Crystal	System	Functional	Remark	Standard Gibbs free energy change at 25 °C [kJ/mol]
the aqueous conversion of [TiF3(OH)2]⁻ (trigonal bipyramidal, singlet) to [TiF3(OH)2(H2O)]⁻ (octahedral, singlet)	balanced by liquid water	r2SCAN-D4/SMD//B3LYP-D4 with no outer waters	not checked against measurements	6.8
aqueous conversion of [NbO(OH)(H2O)4]²⁺ (distorted octahedral, singlet) to [NbO(OH)(H2O)5]²⁺ (pentagonal bipyramidal, singlet)	balancing H2O in the liquid state	LC-ωPBE-D3(BJ)/SMD//B3LYP-D4 with no outer waters	not checked against measurements	19.2
aqueous conversion of [CdCl(OH)(H2O)3] (distorted trigonal bipyramidal, singlet) to [CdCl(OH)(H2O)2] (tetrahedral, singlet)	balancing H2O in the liquid state	LC-ωPBE-D3(BJ)/SMD//B3LYP-D4 with no outer waters	not checked against measurements	-6.8
the aqueous conversion of [Ga(C5H7O2)(OH)(H2O)3]⁺ (octahedral, singlet, ligand bound by 2 carbonyl O) to [Ga(C5H7O2)(OH)(H2O)2]⁺ (trigonal bipyramidal, singlet, ligand bound by 2 carbonyl O)	balanced by liquid water; ligand, in any protonation state: acetylacetonate	r2SCAN-D4/SMD//B3LYP-D4 with no outer waters	not checked against measurements	15.5
aqueous conversion of [Ru(C7H3NO4)(H2O)3]⁺ (distorted octahedral, doublet, ligand bound by 2 carboxyl O and 1 ring N) to [Ru(C7H3NO4)(H2O)4]⁺ (octahedral, doublet, ligand bound by 1 carboxyl O and 1 ring N)	balanced by liquid water; ligand, in any protonation state: dipicolinate	PBE0-D3(BJ)/SMD//B3LYP-D4 with no outer waters	not checked against measurements	30.1
the aqueous conversion of [La(C2H3O2)(H2O)8]²⁺ (tricapped trigonal prismatic, singlet, ligand bound by 1 carboxyl O) to [La(C2H3O2)(H2O)7]²⁺ (tricapped trigonal prismatic, singlet, ligand bound by 2 carboxyl O)	balanced by liquid water; ligand, in any protonation state: acetate	PBE0-D3(BJ)/SMD//B3LYP-D4 with no outer waters	not checked against measurements	-5.1
the aqueous conversion of [Zn(C2H3N3)2(H2O)4]²⁺ (octahedral, singlet, ligand bound by 2 ring N, protonated at ring N ×2) to [Zn(C2H3N3)2(H2O)3]²⁺ (trigonal bipyramidal, singlet, ligand bound by 2 ring N, protonated at ring N ×2)	balanced by liquid water; ligand, in any protonation state: 1,2,4-triazole	LC-ωPBE-D3(BJ)/SMD//B3LYP-D4 with no outer waters	not checked against measurements	-8.1
the aqueous conversion of [CuI(H2O)3] (tetrahedral, singlet) to [CuI(H2O)2] (trigonal planar, singlet)	balanced by liquid water	ωB97M-V/SMD//B3LYP-D4 with 12 explicit outer waters and a learned potential's vibrations	not checked against measurements; unsure by about 10 kJ/mol	7.0
aqueous conversion of [ScCl2(H2O)5]⁺ (pentagonal bipyramidal, singlet) to [ScCl2(H2O)4]⁺ (octahedral, singlet)	balancing H2O in the liquid state	LC-ωPBE-D3(BJ)/SMD//B3LYP-D4 with no outer waters	not checked against measurements	-22.9
the aqueous conversion of [TaO(OH)3(H2O)2] (distorted octahedral, singlet) to [Ta(OH)5] (trigonal bipyramidal, singlet)	balanced by liquid water	PBE0-D3(BJ)/SMD//B3LYP-D4 with no outer waters	not checked against measurements	-0.4
aqueous conversion of [Zn(HCO3)(OH)(H2O)3] (trigonal bipyramidal, singlet, ligand bound by 1 O, protonated at O) to [Zn(HCO3)(OH)(H2O)2] (tetrahedral, singlet, ligand bound by 1 O, protonated at O)	balanced by liquid water; ligand, in any protonation state: carbonate	r2SCAN-D4/SMD//B3LYP-D4 with no outer waters	not checked against measurements	0.7
aqueous conversion of [NiCl4(H2O)2]²⁻ (octahedral, triplet) to [NiCl4]²⁻ (tetrahedral, triplet)	balancing H2O in the liquid state	ωB97M-V/SMD//B3LYP-D4 with 12 explicit outer waters and a learned potential's vibrations	not checked against measurements; unsure by about 10 kJ/mol; a species may have a lower form	19.0
aqueous conversion of [YF3(OH)(H2O)2]⁻ (distorted octahedral, singlet) to [YF3(OH)(H2O)]⁻ (trigonal bipyramidal, singlet)	balancing H2O in the liquid state	LC-ωPBE-D3(BJ)/SMD//B3LYP-D4 with no outer waters	not checked against measurements	1.6
aqueous conversion of [ScF(H2O)5]²⁺ (octahedral, singlet) to [ScF(H2O)6]²⁺ (pentagonal bipyramidal, singlet)	balancing H2O in the liquid state	r2SCAN-D4/SMD//B3LYP-D4 with no outer waters	not checked against measurements	7.0
the aqueous conversion of [Pb(NH3)2(H2O)2]²⁺ (distorted seesaw, singlet) to [Pb(NH3)2(H2O)]²⁺ (trigonal pyramidal, singlet)	balanced by liquid water	ωB97M-V/SMD//B3LYP-D4 with no outer waters	not checked against measurements	2.4
aqueous conversion of [Co(C2H8N2)(H2O)4]³⁺ (octahedral, singlet, ligand bound by 2 amine N) to [Co(C2H8N2)(H2O)5]³⁺ (octahedral, quintet, ligand bound by 1 amine N)	balanced by liquid water; ligand, in any protonation state: ethylenediamine	r2SCAN-D4/SMD//B3LYP-D4 with no outer waters	not checked against measurements	98.1